r2SCAN+rVV10 predicts that a (213)-oriented surface of intermetallic LaNi<sub>2</sub>In<sub>2</sub> (I4/mmm, tetragonal) (no spin) has a specific surface energy of 1.27 J m⁻².

r2SCAN+rVV10 gives a (1-20)-oriented surface of Ca<sub>35</sub>N<sub>12</sub>NbTe<sub>18</sub> (P1, triclinic) a specific surface energy of 0.73 J m⁻².

r2SCAN gives a (100)-oriented surface of strontium calcium titanium oxide (SrCaTi<sub>2</sub>O<sub>6</sub>) (Pmc2<sub>1</sub>, orthorhombic) a specific surface energy of 1.24 J m⁻².

r2SCAN gives a (331)-oriented surface of erbium titanium oxide (Er<sub>2</sub>Ti<sub>2</sub>O<sub>7</sub>) (Fd-3m, cubic) a specific surface energy of 1.32 J m⁻².

r2SCAN+rVV10 predicts that a (11-5)-oriented surface of F<sub>5</sub>RbSb (P1, triclinic) (remark: perhaps lowered by a distortion) has a specific surface energy of 0.25 J m⁻².

r2SCAN gives a (010)-oriented surface of AgAsSe (Pnma, orthorhombic) a specific surface energy of 0.33 J m⁻².

r2SCAN+rVV10 predicts that a (120)-oriented surface of rubidium zirconium oxide (Rb<sub>2</sub>ZrO<sub>3</sub>) (Pnma, orthorhombic) has a specific surface energy of 0.71 J m⁻².

r2SCAN gives the (111) surface of K2Si4O9 (P-1) a specific surface energy of 0.62 J m⁻².

r2SCAN gives a (015)-oriented surface of vanadium aluminum carbide (V<sub>5</sub>AlC<sub>2</sub>) (Immm, orthorhombic) a specific surface energy of 2.74 J m⁻².

r2SCAN predicts that a (10-10)-oriented surface of zirconium gallium antimonide (Zr<sub>10</sub>Ga<sub>3</sub>Sb<sub>3</sub>) (P-62m, hexagonal) has a specific surface energy of 1.60 J m⁻².

r2SCAN+U+rVV10 predicts that a (110)-oriented surface of nickel manganese oxide (Ni<sub>2</sub>Mn<sub>3</sub>O<sub>8</sub>) (Pmn2<sub>1</sub>, orthorhombic) has a specific surface energy of 1.82 J m⁻².

r2SCAN predicts that a (11-20)-oriented surface of rhombohedral perovskite AlLaO<sub>3</sub> has a specific surface energy of 1.51 J m⁻².

r2SCAN predicts that a (110)-oriented surface of skutterudite P<sub>12</sub>Ru<sub>4</sub>Tb has a specific surface energy of 1.57 J m⁻².

r2SCAN+rVV10 gives the (0001) surface of CdSb2O6 (P-31m) (remark: may be polar) a specific surface energy of 1.91 J m⁻².

r2SCAN predicts that a (111)-oriented surface of intermetallic SrRh<sub>2</sub>Ga<sub>2</sub> (Fddd, orthorhombic) has a specific surface energy of 1.09 J m⁻².

r2SCAN gives a (01-1)-oriented surface of Bi<sub>16</sub>O<sub>40</sub>S<sub>7</sub>Se (P1, triclinic) a specific surface energy of 0.46 J m⁻².

r2SCAN gives a (10-17)-oriented surface of Ba<sub>2</sub>La<sub>2</sub>MgO<sub>12</sub>Ti<sub>3</sub> (R-3m, rhombohedral) a specific surface energy of 1.18 J m⁻².

r2SCAN gives a (241)-oriented surface of niobium silver boride (Nb<sub>15</sub>AgB<sub>16</sub>) (Cmm2, orthorhombic) a specific surface energy of 2.91 J m⁻².

r2SCAN+rVV10 gives a (30-31)-oriented surface of AgLa<sub>3</sub>S<sub>7</sub>Si (P6<sub>3</sub>, hexagonal) (remark: perhaps lowered by a distortion) a specific surface energy of 0.86 J m⁻².

r2SCAN predicts that the (0001) surface of Fe6CoGe (R-3m) has a specific surface energy of 2.00 J m⁻².

PBEsol predicts that a (10-12)-oriented surface of titanium aluminum carbide (Ti<sub>4</sub>AlC<sub>3</sub>) (P6<sub>3</sub>/mmc, hexagonal) has a specific surface energy of 2.47 J m⁻².

r2SCAN gives a (10-10)-oriented surface of Mn5Si3-type Si<sub>3</sub>Zr<sub>5</sub> (P6<sub>3</sub>/mcm, hexagonal) a specific surface energy of 2.16 J m⁻².

r2SCAN predicts that a (131)-oriented surface of BiNO<sub>5</sub>Sr (Cmcm, orthorhombic) has a specific surface energy of 0.45 J m⁻².

r2SCAN gives a (101)-oriented surface of intermetallic CaMg<sub>2</sub>Rh (Pnma, orthorhombic) a specific surface energy of 0.85 J m⁻².